Computed values

Within r2SCAN ΔSCF on r2SCAN+rVV10 geometries, a surface W atom (bonded to 10 W, and to C and Cu of the adsorbate; level with the adsorbate-free surface's top heavy atom) beside the adsorbed product of the step Cu(acac)2 → Cu(acac)* + acac* on uncovered (110) face of tungsten (adsorbate coverage of 0.88 per nm²) (remark: its lab check passed, but had no case like this; the product may have lower forms) is found to have an E<sub>B</sub>(W 4f7/2) (E<sub>F</sub> = 0, calibrated to one experimental line) of 31.19 eV, a binding energy offset of the tungsten 4f7/2 photoemission peak from the substrate's own peak of -0.20 eV, an initial-state contribution to the substrate-referenced tungsten 4f7/2 binding-energy shift of -0.09 eV and a W 4f7/2 core-level shift from the substrate line (final-state part only) of -0.11 eV.